Computed values

crystal & case & theory & remark & result \\
\hline
intermediate species in the vapor-phase ligand exchange of ZrF4 with Al(CH3)3 producing Zr(CH3)F3 and Al(CH3)2F & singlet, with both the old and the new bonds & ωB97X-D3(BJ) & - & Zr–F distance (bond broken in the reaction) 2.18 Å; Zr-F Mayer bond order (bond broken by the reaction) 0.34; Al–C distance (bond broken in the reaction) 2.03 Å; Al-C Mayer bond order (bond broken by the reaction) 0.80; Zr-C internuclear distance for the bond formed in going from reactants to products 2.61 Å; MBO(Zr–C) for the bond formed during the reaction 0.34 \\
gaseous ZrF2(OH)2⁻ & doublet, anion of: difluorodihydroxozirconium & ωB97X-D3(BJ) & the ion is at best metastable & distance from the zirconium centre to a ligand fluorine atom 1.992 Å; distance from the zirconium centre to a ligand oxygen atom 2.029 Å; θ_F-Zr-F 94 degrees; min ∠F-Zr-O 95 degrees; maximum bond angle θ(F-Zr-O) 154 degrees; θ_O-Zr-O 94 degrees \\